With r2SCAN+rVV10, we obtain for a Cd1 Cu2 Se2 Sn1 Te2(111) slab [C2] (remark: may be polar) a surface energy per unit area of 0.50 J/m2. Calculations on a Bi8 Te3(011̄8) slab [R3̄m] with DFT (r2SCAN) yield a surface energy per unit area of 0.36 J/m2. Calculations on a Heusler ScCu₂In(331) slab [Fm3̄m] with DFT (r2SCAN) yield a surface energy per unit area of 1.53 J/m2. With DFT (r2SCAN), we obtain for a Pr2 Sc1 Si2(100) slab [P4/mbm] a surface energy per unit area of 1.23 J/m2.